Rb2PdF3Br in No. 38 / AM05 / volume: 23.3 Å³ per atom
Zr-Fe-Rh compound Zr3FeRh2 in No. 123 / PBEsol+SOC / density of states within about 0.2 eV of the Fermi level: 0.878 states/eV per atom / largest spin moment on one atom: 1.011 μB / largest orbital moment on one atom, in size: 0.027 μB
zirconium tungsten nitride (Zr2WN) in No. 194 / HSEsol / volume: 15.5 Å³ per atom
Pb4SSe2Te in No. 160 / HSE06 hybrid DFT / theoretical smallest direct gap: 0.912 eV